compound; space group; case; functional; density of states within about 0.4 eV of the Fermi level [states/eV per atom]
Ta2W2Se7Te; P3m1; -; optB88-vdW; 0.374
Sr2TiNbO6; P4/mmm; Vac_O^× center (next to 2 Ti), 30-site supercell; r²SCAN+D3(BJ)-ATM; 0.299
Ta; Im-3m; -; GGA-PBEsol; 1.265
Rh2As; Fm-3m; -; r²SCAN; 0.367